| formula | symmetry | method | result |
|---|---|---|---|
| Hf2Zr2Ni2In5 | P2/m | r²SCAN | states at the Fermi level per eV per atom of its element (Hf 5d) 0.63; states at the Fermi level per eV per atom of its element (Zr 4d) 0.88; states at the Fermi level per eV per atom of its element (Ni 3d) 0.46; states at the Fermi level per eV per atom of its element (In 5s) 0.017; states at the Fermi level per eV per atom of its element (In 5p) 0.16 |
| tetragonal Ti4TaRh3 | P4/mmm, tetragonal | r²SCAN | nearest neighbours (Ti–Rh) 2.66 Å; nearest neighbours (Ti–Ta) 2.80 Å |
| orthorhombic Y3Cu3Al8 | Immm, orthorhombic | r²SCAN | elastic constant (C11) 180 GPa; elastic constant (C12) 64.4 GPa; elastic constant (C13) 48.1 GPa; elastic constant (C22) 117 GPa; elastic constant (C23) 60.0 GPa; elastic constant (C33) 163 GPa |
| hexagonal Y3Ge3Si2 | P-62m, hexagonal | r²SCAN | mean Bader basin volume (Y) 16.1 Å³; mean Bader basin volume (Ge) 25.1 Å³; mean Bader basin volume (Si) 21.7 Å³ |